When an In atom (neighbours O at 2.10, 2.13, 2.15, 2.18, 2.29 and 2.31 Å; nearest metal Zn at 3.10 Å; 4.4 Å from the defect) at an O vacancy holding one H (charge 0; as H on metal; the missing O was bonded to 1 In, 1 Ga and 1 Zn; nearest metals Ga at 1.6 Å, In at 1.8 Å, Ga at 2.6 Å, Ga at 3.5 Å and Ga at 3.6 Å) in InGaZnO$_4$ (amorphous) is calculated with LAK on r²SCAN geometries (remark: not checked against measurements; a learned potential made the glass; the structure isn't a minimum in HSE06; the isotropic part lacks core polarization; this form is never the stable one in HSE06), the A$_{iso}$(¹¹⁵In) is 60.0 MHz, the principal ¹¹⁵In hyperfine coupling constant of least magnitude is 58.2 MHz, the A$_{mid}$(¹¹⁵In) (hyperfine principal value of intermediate magnitude) is 58.4 MHz and the largest-magnitude principal value of the ¹¹⁵In hyperfine tensor is 63.3 MHz.